First-principles data

Formula, Method, Remark, Result
junction between InAlP (In fraction 0.3125) and AlGaP (Al fraction 0.1875) grown on AlP(001), HSE06+SOC, -, ΔE_c (Al₀.₁₈₇₅Ga₀.₈₁₂₅P relative to In₀.₃₁₂₅Al₀.₆₈₇₅P) 0.324 eV; ΔE_v (In₀.₃₁₂₅Al₀.₆₈₇₅P relative to Al₀.₁₈₇₅Ga₀.₈₁₂₅P) -0.148 eV; computed band gap E_g of In₀.₃₁₂₅Al₀.₆₈₇₅P 2.031 eV; computed band gap E_g of Al₀.₁₈₇₅Ga₀.₈₁₂₅P 2.207 eV
junction between β-(Al₀.₁₂₅Ga₀.₈₇₅)₂O₃ and β-Ga₂O₃ grown on β-Al₀.₇₅Ga₁.₂₅O₃(010), a dielectric-dependent hybrid+SOC, -, ΔE_c (β-Ga2O3 relative to β-(Al0.125Ga0.875)2O3) -0.245 eV; computed band gap E_g of β-(Al0.125Ga0.875)2O3 5.424 eV; computed band gap E_g of β-Ga₂O₃ 5.204 eV
junction between Zn₀.₁₂₅Cd₀.₈₁₂₅Mg₀.₀₆₂₅Se and CdSe grown on GaSb(001), HSE06+SOC, -, ΔE_c (CdSe relative to Zn₀.₁₂₅Cd₀.₈₁₂₅Mg₀.₀₆₂₅Se) -0.115 eV; ΔE_v (Zn₀.₁₂₅Cd₀.₈₁₂₅Mg₀.₀₆₂₅Se relative to CdSe) -0.025 eV; computed band gap E_g of Zn₀.₁₂₅Cd₀.₈₁₂₅Mg₀.₀₆₂₅Se 1.527 eV; computed band gap E_g of CdSe 1.388 eV
MgS0.5625Te0.4375/CdSe on ZnTe(001), HSE06+SOC, -, ΔE_c (CdSe relative to MgS₀.₅₆₂₅Te₀.₄₃₇₅) -1.512 eV; ΔE_v (MgS₀.₅₆₂₅Te₀.₄₃₇₅ relative to CdSe) -0.034 eV; computed band gap E_g of MgS₀.₅₆₂₅Te₀.₄₃₇₅ 2.927 eV; computed band gap E_g of CdSe 1.381 eV
junction between Sr₀.₅Pb₀.₅ZrO₃ and BiLuO₃ grown on BiLuO₃(001), a dielectric-dependent hybrid+SOC, this method failed a lab check: barrier for electrons, ΔE_c (BiLuO₃ relative to Sr₀.₅Pb₀.₅ZrO₃) -0.745 eV
junction between GaAsP (P fraction 0.1875) and GaAs₀.₃₁₂₅P₀.₅Sb₀.₁₈₇₅ grown on GaAs₀.₈₁₂₅P₀.₁₈₇₅(001), HSE06+SOC, -, ΔE_c (GaAs₀.₃₁₂₅P₀.₅Sb₀.₁₈₇₅ relative to GaAs₀.₈₁₂₅P₀.₁₈₇₅) 0.176 eV; ΔE_v (GaAs₀.₈₁₂₅P₀.₁₈₇₅ relative to GaAs₀.₃₁₂₅P₀.₅Sb₀.₁₈₇₅) -0.155 eV; computed band gap E_g of GaAs₀.₈₁₂₅P₀.₁₈₇₅ 1.554 eV; computed band gap E_g of GaAs₀.₃₁₂₅P₀.₅Sb₀.₁₈₇₅ 1.575 eV
junction between La₀.₅Y₀.₅Al₀.₅Sc₀.₅O₃ and KTa₀.₅Nb₀.₅O₃ grown on SrTiO₃(001), a dielectric-dependent hybrid+SOC, this method failed a lab check: barrier for electrons, ΔE_c (KTa₀.₅Nb₀.₅O₃ relative to La₀.₅Y₀.₅Al₀.₅Sc₀.₅O₃) -3.303 eV
junction between AlGaN (Al fraction 0.125) and AlGaN (Al fraction 0.375) grown on GaN(0001), HSE06+SOC, -, ΔE_c (Al₀.₃₇₅Ga₀.₆₂₅N relative to Al₀.₁₂₅Ga₀.₈₇₅N) 0.285 eV; computed band gap E_g of Al₀.₁₂₅Ga₀.₈₇₅N 3.466 eV; computed band gap E_g of Al₀.₃₇₅Ga₀.₆₂₅N 3.881 eV